DFT results

## Si: silicon with 3 N and 1 Si added, in charge state +1, structure 8ea56f
PBEsol results
energy from the start: -0.23 eV